Formula  Symmetry  Case  Theory  Result
Y₆Ga₂CN  P4/mmm  1/1 SL  rSCAN  DOS within ~0.4 eV of EF 0.300 states/eV per atom
Pt₄NiCu₃  P4/mmm  -  mBEEF  DOS within ~0.4 eV of EF 0.817 states/eV per atom; spin polarization P close to the Fermi level -18.75 %; maximum site-projected spin moment 1.113 Bohr magnetons